Task: estimate the r2SCAN+rVV10 result for Hf(NEt2)4 adsorbed on TiN(111), with a full layer of NH in the places of the next N (coverage 0.68 × 10¹⁴ cm⁻², molecular state) (remark: an idealized termination).
Answer: minimum non-bonding H···H separation, adsorbate to surface 1.98 angstrom, largest change in d(C–C) from the free to the adsorbed molecule -0.013 angstrom and largest adsorption-induced change in Hf-N bond length 0.012 angstrom

Q: What does r2SCAN+rVV10 give for benzene adsorbed on β-Si3N4(0001) with 6.0 F and 6.0 NH per nm² (coverage 0.67 × 10¹⁴ cm⁻², molecular state)?
A: The minimum non-bonding H···H separation, adsorbate to surface is 2.23 angstrom.